Calculated properties

Q: What does r²SCAN+rVV10 give for In3Tl3SiS8 (space group Cc, monoclinic)?
A: The shear modulus is 9 GPa and the tensile modulus is 24 GPa.

Task: estimate the r²SCAN result for Mo3CoGe8 (space group C2/m).
Answer: shear modulus 109 GPa and tensile modulus 264 GPa

Q: What does r²SCAN give for NaLa7Ru3Rh4Si5 (space group Imm2)?
A: The shear modulus is 26 GPa and the tensile modulus is 65 GPa.

Task: estimate the r²SCAN result for Ca2MgIr2 (space group Immm).
Answer: shear modulus 33 GPa and tensile modulus 87 GPa

Task: estimate the r²SCAN result for ZnIn6Al2GeN10 (space group P1).
Answer: shear modulus 74 GPa and tensile modulus 192 GPa

Task: estimate the r²SCAN result for GaPtBaO (space group P4/nmm, tetragonal).
Answer: shear modulus 42 GPa and tensile modulus 110 GPa

Task: estimate the r²SCAN result for TaCu2AgSe4 (space group Pma2, orthorhombic).
Answer: shear modulus 18 GPa and tensile modulus 44 GPa

Task: estimate the r²SCAN result for Al13Hf7Sc15C28 (space group R3, rhombohedral).
Answer: shear modulus 123 GPa and tensile modulus 299 GPa

Q: What does r²SCAN give for Hf6Ba2N9 (space group P-31m, trigonal)?
A: The shear modulus is 93 GPa and the tensile modulus is 233 GPa.

Q: What does r²SCAN+rVV10 give for Cd31Hg5Te28Se8 (space group P-4m2, tetragonal)?
A: The shear modulus is 13 GPa and the tensile modulus is 36 GPa.

Task: estimate the r²SCAN result for Pt4Tc (space group R-3m, rhombohedral).
Answer: shear modulus 76 GPa and tensile modulus 210 GPa

Task: estimate the r²SCAN result for Yb4SiTe2 (space group I-42d).
Answer: shear modulus 29 GPa and tensile modulus 71 GPa

Task: estimate the r²SCAN result for ReMoSi3 (space group I4mm, tetragonal).
Answer: shear modulus 57 GPa and tensile modulus 159 GPa

Task: estimate the r²SCAN result for Sc6NiS5 (space group C2/m, monoclinic).
Answer: shear modulus 62 GPa and tensile modulus 152 GPa

Q: What does r²SCAN give for Y2Hf7N10 (space group C2/m)?
A: The shear modulus is 117 GPa and the tensile modulus is 291 GPa.

Task: estimate the r²SCAN result for TaNb38O40 (space group P1).
Answer: shear modulus 148 GPa and tensile modulus 373 GPa

Q: What does r²SCAN give for Au4Pd4NiTa (space group C2/m, monoclinic)?
A: The shear modulus is 50 GPa and the tensile modulus is 138 GPa.

Q: What does r²SCAN give for Mg2Ti5C2N5 (space group Immm)?
A: The shear modulus is 197 GPa and the tensile modulus is 466 GPa.

Q: What does r²SCAN+rVV10 give for Cd3Cs2S4 (space group Ccce, orthorhombic)?
A: The shear modulus is 14 GPa and the tensile modulus is 35 GPa.

Q: What does r²SCAN give for TiRa4O6 (space group Cmcm, orthorhombic)?
A: The shear modulus is 34 GPa and the tensile modulus is 89 GPa.

Q: What does r²SCAN+rVV10 give for Sn2AsTe (space group P2/m, monoclinic)?
A: The shear modulus is 14 GPa and the tensile modulus is 37 GPa.

Q: What does r²SCAN+rVV10 give for ordered CuAlTe1.5S0.5 (space group C2, monoclinic)?
A: The shear modulus is 29 GPa and the tensile modulus is 77 GPa.

Q: What does r²SCAN give for ZnAgNaGeO4 (space group I-4, tetragonal)?
A: The shear modulus is 25 GPa and the tensile modulus is 68 GPa.

Task: estimate the r²SCAN result for Pt2PdSn (space group P4/mmm).
Answer: shear modulus 72 GPa and tensile modulus 192 GPa